Computed values

[MACE-MPA-0 (machine-learned potential)] TaSc3O7 (C222_1) (remark: without LO-TO splitting): highest Γ-point phonon frequency = 921 cm^-1
[r2SCAN] InSbNAs (P3m1) (remark: without LO-TO splitting): highest Γ-point phonon frequency = 459 cm^-1